Simulation summary

[rVV10] trigonal C3 Hf3 N3 Ti1 Zr2 (P31m, #157): density of states within about 0.4 eV of the Fermi level = 0.331 states/eV per atom
[revPBE] GeSiCSn (P-4m2) (remark: doubtful): density of states within about 0.4 eV of the Fermi level = 0.206 states/eV per atom
[LAK] TiIrO4 (P-421m): density of states within about 0.4 eV of the Fermi level = 0.345 states/eV per atom
[r²SCAN+D3(BJ)] trigonal Se4 Ta1 W1 (P-3m1, #164), Se-site Cl (Cl_Se) (site 4 of 4), 1 in 24: density of states within about 0.4 eV of the Fermi level = 0.322 states/eV per atom
[DFT (PBE)] rhombohedral C1 N1 Ti2 (R-3m, #166), neutral antisite C on the N sublattice (C_N), 28-atom cell: density of states within about 0.4 eV of the Fermi level = 0.303 states/eV per atom
[DFT (PBE)] Hf2Zr2MoC5 (R-3m), neutral C vacancy (next to 3 Hf and 3 Mo), 30-atom cell (remark: doubtful: the k-mesh, or the interpolation on it, may be too coarse): density of states within about 0.4 eV of the Fermi level = 0.231 states/eV per atom
[rev-vdW-DF2] orthorhombic Al3 Ni2 Pt1 (Cmmm, #65), Al-site Ga (Ga_Al) (14-fold site), 16.7% Ga: density of states within about 0.4 eV of the Fermi level = 0.396 states/eV per atom
[PBE+rVV10L] rhombohedral Al1 Ni1 (R-3m, #166): density of states within about 0.4 eV of the Fermi level = 0.512 states/eV per atom
[r2SCAN meta-GGA] orthorhombic Al1 C1 N3 Nb3 (Pmm2, #25), C-site B (B_C), 1 in 4: density of states within about 0.4 eV of the Fermi level = 0.305 states/eV per atom
[DFT (PBEsol)] trigonal Al2 C1 N1 Zr4 (P-3m1, #164), neutral antisite C on the N sublattice (C_N), 32-atom cell: density of states within about 0.4 eV of the Fermi level = 0.375 states/eV per atom
[r2SCAN meta-GGA] hexagonal Nb3 Te4 (P6_3/m, #176): density of states within about 0.4 eV of the Fermi level = 0.373 states/eV per atom
[r²SCAN+D3(BJ)] trigonal Pt2 Se6 Sn1 (P-3m1, #164), neutral Sn vacancy (V_Sn), 36-atom cell: density of states within about 0.4 eV of the Fermi level = 0.378 states/eV per atom
[r2SCAN meta-GGA] monoclinic La2 Pd2 Sn1 Zn1 (Pc, #7): density of states within about 0.4 eV of the Fermi level = 0.623 states/eV per atom
[r2SCAN meta-GGA] FeB4 (Pnnm), C substituting for B (7-fold site), 12.5% C: density of states within about 0.4 eV of the Fermi level = 0.406 states/eV per atom
[r2SCAN meta-GGA] C14 ScFe2 (P6_3/mmc, #194): density of states within about 0.4 eV of the Fermi level = 0.618 states/eV per atom, spin polarisation near the Fermi level = -24.49 %, largest spin moment on one atom = 2.205 μB
[r2SCAN meta-GGA] rhombohedral ordered Hf0.75Zr0.25Mo2 (R3m, #160), neutral Mo vacancy (V_Mo) (site 2 of 4), 36-atom cell: density of states within about 0.4 eV of the Fermi level = 0.663 states/eV per atom
[optB88-vdW] trigonal Nb1 S3 Se1 W1 (P3m1, #156), Se-site As (As_Se), 25% As (remark: doubtful): density of states within about 0.4 eV of the Fermi level = 0.525 states/eV per atom
[DFT-LDA] hexagonal Si3 Ti3 V2 (P6_3/mcm, #193): density of states within about 0.4 eV of the Fermi level = 0.677 states/eV per atom
[r2SCAN meta-GGA] orthorhombic C1 Sn1 (Pnnm, #58): density of states within about 0.4 eV of the Fermi level = 0.087 states/eV per atom
[DFT (PBE)] TaCo2Al (P4/mmm) (remark: doubtful): density of states within about 0.4 eV of the Fermi level = 0.674 states/eV per atom
[DFT (PBEsol)] orthorhombic PtSi, Si-site Sn (Sn_Si), 1 in 16: density of states within about 0.4 eV of the Fermi level = 0.241 states/eV per atom
[r²SCAN+rVV10] ZrTiSi2 (P21/m): density of states within about 0.4 eV of the Fermi level = 0.345 states/eV per atom
[DFT (PBEsol)] cubic Ag (Fm-3m, #225), substitutional Pd (Pd_Ag), 1 in 27 (remark: doubtful: the k-mesh, or the interpolation on it, may be too coarse): density of states within about 0.4 eV of the Fermi level = 0.333 states/eV per atom
[DFT (PBEsol)] WMoSi4 (Cmmm), neutral W vacancy, 48-atom cell: density of states within about 0.4 eV of the Fermi level = 0.097 states/eV per atom
[DFT (PBEsol)] monoclinic Ge3 Si5 Ta2 W2 (Pm, #6): density of states within about 0.4 eV of the Fermi level = 0.257 states/eV per atom
[DFT (PBE)] tetragonal Al6 Ta1 Ti1 (P4/mmm, #123), Al-site Ga (Ga_Al) (next to 8 Al and 4 Ta), 1 in 24: density of states within about 0.4 eV of the Fermi level = 0.307 states/eV per atom
[DFT (PBEsol)] tetragonal Al2 Co2 Ti1 (I4mm, #107), Al-site Ge (Ge_Al) (8-fold site), 25% Ge: density of states within about 0.4 eV of the Fermi level = 0.777 states/eV per atom, spin polarisation near the Fermi level = 5.73 %, net spin moment of the cell = 1.005 μB, largest spin moment on one atom = 0.246 μB
[DFT (PBEsol)] monoclinic C2 Ge1 Si2 Sn1 (Cm, #8): density of states within about 0.4 eV of the Fermi level = 0.180 states/eV per atom
[DFT-LDA] trigonal C1 Ge1 Si2 (P3m1, #156), neutral antisite Ge on the Si sublattice (Ge_Si) (site 1 of 6), 36-atom cell: density of states within about 0.4 eV of the Fermi level = 0.221 states/eV per atom
[r²SCAN+D3(BJ)-ATM] monoclinic Mo1 Re1 S4 (C2/m, #12): density of states within about 0.4 eV of the Fermi level = 0.393 states/eV per atom
[DFT-LDA] trigonal C1 N2 Zr3 (P-3m1, #164): density of states within about 0.4 eV of the Fermi level = 0.284 states/eV per atom
[rSCAN] trigonal Mo1 P1 (P3m1, #156), P-site Te (Te_P), under -0.8% of biaxial strain in the (0001) plane, 1 in 18: density of states within about 0.4 eV of the Fermi level = 0.357 states/eV per atom